Computed values

compound & system & theory & remark & result \\
\hline
reaction Ir(acac)3* → Ir(CH3C(O)CC(CH3)O)(acac)2* + H* on Ir(111) precovered with 5.0 O per nm² & 1.61 nm² cell, acac: acetylacetonate & harmonic transition-state theory on RPBE//rev-vdW-DF2 & any barrier to entering the layer is left out; may be too fast, as any rise to the separated fragments isn't counted & base-10 logarithm of the reaction probability per incident gas molecule at 300 °C, if not blocked by the layer -36.1 \\
the reaction AlH3(N(CH3)3)* → AlH2(N(CH3)3)* + H* on Ru(0001) precovered with 13.8 Al per nm² & 1.02 nm² cell & harmonic transition-state theory on optB88-vdW//rev-vdW-DF2 & the same calculation in rev-vdW-DF2 missed its lab check on clean surfaces' barriers; the surface itself rearranges; no saddle, as the path falls straight to the products; may be too fast, as any rise to the separated fragments isn't counted; further bonds break past the saddle & log10 γ at 300 °C, γ = reaction probability per gas-surface collision 0.0 \\